CuF8MgSr (Cm, monoclinic) / AM05+U (remark: doubtful: the gap is so narrow that the bands may be inverted) / effective mass of electrons: 3.65 mₑ